Simulation summary

With r2SCAN+rVV10, we obtain for an inhibitor layer of benzaldehyde (bound by benzaldehyde + H* → C7H7O*) on amorphous SiO2 with 4.1 OH per 100 Å² of surface (supercell area 1.45 nm², surface density 0.7 molecules per nm²) (remark: one patch of a glass that a learned potential made; the slab has a lower form; this layer may not form) a mean length of the C-O bonds to the surface of 1.42 Å, a mean Bader charge of a molecule's largest adsorbed fragment of 0.64 e and a change in the cell's dipole moment from the uninhibited surface (positive if its positive end points outward) of 0.05 e Å.

With r2SCAN+rVV10, we obtain for an inhibitor layer of pentanenitrile (bound by BuCN + H* → C5H10N*) on amorphous Al2O3 with 7.2 OH per 100 Å² of surface (supercell area 1.11 nm², surface density 0.9 molecules per nm²) (remark: one patch of a glass that a learned potential made; sensitive to the site; the slab has a lower form; this layer may not form) a mean length of the C-O bonds to the surface of 1.33 Å, a mean Bader charge of a molecule's largest adsorbed fragment of 0.54 e and a change in the cell's dipole moment from the uninhibited surface (positive if its positive end points outward) of -0.20 e Å.